Simulation summary

organosilicate glass (SiCOH) with CH2 as a quarter of its bridges (modelled as Si32C16O48H32), reaction Si-O + H2S → Si-SH + H-O of one molecule with one Si-O bond, at one 1.64 Å bond picked for a low transition state, with the attacked Si bonded to 3 O and 1 C, and the leaving O to 2 Si at an angle of 135° to the bond, at the transition state / r²SCAN+rVV10 (remark: the glass is a bond-switching model) / internuclear distance r between the attacked silicon and the leaving oxygen: 1.97 Å / distance between the attacked Si and the S of the molecule: 2.46 Å / distance between the S of the molecule and the transferred H: 2.00 Å / distance between the leaving-group oxygen and the transferring hydrogen: 1.01 Å
Al2SiO5 (amorphous), reaction Si-O + H2 → Si-H + H-O of one molecule with one Si-O bond, single bond site chosen for a low-lying transition state (Si–O, 1.57 Å), Si attacked with 4 O bonded, O leaving with 1 Si and 1 Al bonded at 147° to the bond, at the transition state / r²SCAN+rVV10 (remark: a learned potential made the glass; other bonds change too; the highest of 2 saddles; the attacked bond doesn't fully break) / internuclear distance r between the attacked silicon and the leaving oxygen: 1.68 Å / Si(attacked)–H(attacking, from the molecule) distance: 1.96 Å / distance of the transferred hydrogen from the incoming molecule's attacking hydrogen: 2.61 Å / distance between the leaving-group oxygen and the transferring hydrogen: 1.02 Å